Simulation summary

Compound	Symmetry	Case	Functional	Mean electron effective mass [electron masses]
Zn5S4Se	R3m	at 3 GPa	PBEsol	0.16
Ba2O6SnTi	No. 123	-	r2SCAN+rVV10	0.39
CdHgS4Zn2	No. 156	8 GPa	PBE	0.13
AlAs2Ga2N	No. 119	-	r²SCAN	0.08
t-barium tetrafluorostannate	-	-	PBE+D3(BJ)	0.64
AlGaInO6Sc	No. 8	+1.5% (001) biaxial strain, out-of-plane dimension fixed	PBE	0.33
SnWO5	Pmc21	-	PBEsol	0.37
Bi4Ti3O12	C2/m	+1.6% biaxial strain in the (001) plane, other dimensions held	PBE	0.66